At the DFT (PBEsol) level, the band of the O-H stretch of hydrogen-bonded OH bonded to Hf and Si (mixed with the O-H stretch of hydrogen-bonded OH bonded to Si; one mode per cell) at the reacting site after the step O-HfI3* + H2O → O-HfI2(OH)* + HI (earlier: HfI4 binds at O-H and loses I as HI) on α-cristobalite SiO2(101) surface with 4.9 single silanol groups per nm² (supercell cross-section 1.6 nm²) (remark: not checked against measurements; the product may have lower forms; rough, from few k-points) shows an infrared intensity (per cell, summed over both in-plane directions) of 2500 km/mol.